Computed values

| compound | case | functional | remark | result |
|---|---|---|---|---|
| P replacing Si at the Ta-terminated WC-type TaN(0001)/C54 TiSi2(001) coincidence interface | 1 solute atom/1.38 nm², supercell matching 7:19 surface cells, rotation θ = 4.2°, ε(TaN) = -1.2%, -1.8%, with a < b < c | r2SCAN meta-GGA | not checked against measurements; an idealized interface, with no sites tried inside the TaN; the host has moments that may be an artifact | minimum segregation energy over all sites, relative to a substitutional site in bulk TiSi2 (negative if bound) -0.70 eV |
| substitutional Mg on Si sites at the (113) twin boundary of C54-TiSi2 | substituting on the most open Si site, one solute atom per 0.72 nm², with a the shortest axis and c the longest | r2SCAN meta-GGA | not checked against measurements | ΔE_seg from a substitutional site in bulk TiSi2 (negative = attractive) -1.62 eV |
| ruthenium substituted for titanium at the coherent interface between C54-phase TiSi2(001) and oxygen-terminated alpha-quartz SiO2(0001) | 1 solute atom/0.59 nm², supercell matching 1:1 surface cells, rotation θ = 0.1°, ε(SiO2) = -2.9%, -3.4%, with a < b < c | DFT (PBEsol) | not checked against measurements; an idealized interface, with no sites tried inside the SiO2 | minimum segregation energy over all sites, relative to a substitutional site in bulk TiSi2 (negative if bound) -0.27 eV |